Computed values

[r2SCAN molecular dynamics] adsorbate-free AlN(10-10), recoil ejection of Al from the surface, 22.91 eV recoil of an Al lying 0.21 Å below the topmost atom (3 Al-N bonds to the surface) at 50° to the outward normal, random open azimuth, 0.93 nm² supercell, 0 K, one trajectory: kinetic energy of the Al along the normal (at 58.77 fs) = 1.63 eV, kinetic energy of the Al along the normal (at 75.92 fs) = 0.99 eV, kinetic energy of the Al along the normal (at 96.04 fs) = 0.77 eV